compound; symmetry; case; method; surface energy [J/m2]
AuCu₈Ag₃O₆; C2/m, monoclinic; (20-3) slab; r²SCAN+U; 0.44